Computed values

## C1 Si3 [C2/m], biaxially strained by -0.75% in the (001) plane
r2SCAN results
V/N: 14.8 Å³ per atom

## Cr3 Ge1 [Pm-3n], biaxially strained by -4.5% in the (111) plane
CHGNet 0.3.0 (machine-learned potential) results
V/N: 11.8 Å³ per atom

## Al1 B3 Ga2 N2 P4 [Cm], biaxially strained by +0.75% in the (001) plane
PET-OMAD-S (machine-learned potential) results
V/N: 13.1 Å³ per atom

## F6 Hg1 Pb1 [R-3]
AM05 results
V/N: 15.2 Å³ per atom